Computed values

tetragonal ZrSiTe [P4/nmm] was studied in r2SCAN, intrinsic part, bands filled at 300 K, where its spin Hall conductivity in r2SCAN with the spin along its own flow equals 4 ħ/e S/cm and its spin Hall conductivity in r2SCAN equals -187 ħ/e S/cm.
Within r2SCAN, intrinsic part, bands filled at 300 K, HfTa11C6 [P31m] (remark: two meshes differ by 28) is found to have a spin Hall conductivity in r2SCAN with the spin along its own flow of 38 ħ/e S/cm.
Within r2SCAN, intrinsic part, bands filled at 300 K, trigonal Pt2Ag [P-3m1] is found to have a spin Hall conductivity in r2SCAN with the spin along its own flow of 184 ħ/e S/cm and a spin Hall conductivity in r2SCAN of 1291 ħ/e S/cm.
Within r2SCAN, intrinsic part, bands filled at 300 K, rhombohedral Pt5Al2O4 [R-3m] is found to have a spin Hall conductivity in r2SCAN with the spin along its own flow of 656 ħ/e S/cm and a spin Hall conductivity in r2SCAN of 562 ħ/e S/cm.